CH3 on Al3Ta(110) with Al termination and an Br precoverage of 7.2 per nm², 1.4 nm² of surface per periodic cell; rev-vdW-DF2 (remark: the surface itself rearranges; the layer rearranges into a lower form than its reference; may include a further rebuilding of the surface); d_min(C–Al), adsorbate C to surface Al 1.97 Å; C–H bond distance in the adsorbate 1.10 Å
CH2CHCHC on Al-terminated Ni2Al3(10-11); rev-vdW-DF2; d_min(C–Al), adsorbate C to surface Al 2.01 Å; maximum C-C bond length within the adsorbate 1.50 Å; longest carbon-hydrogen bond length in the adsorbate 1.11 Å